{"formula": "PtTe2", "case": "sheet", "xc": "r2SCAN", "electron affinity χ [eV]": 4.07}
{"formula": "Li2MgTiO4", "sg": "I-4m2", "case": "(100) surface, 10.1 Å film", "xc": "WC", "electron affinity χ [eV]": 3.61}